Compound, Symmetry, System, Theory, Total magnetic moment per atom [Bohr magnetons per atom]
MnI3, P63/mcm, -, vdW-DF-C09, 1.0
TlCoCl3, P63/mmc, spins parallel, WC, 0.6
Fe5Ge2, C2/m, spins ferromagnetic, DFT (r2SCAN), 1.9
Ba2FeO5, I4mm, spins parallel, hybrid DFT (HSE06), 0.2